Ba4 O26 Ti11 [P1, no. 1] by r2SCANh, of the electrons alone, at long wavelengths => birefringence 0.136, refractive index 2.146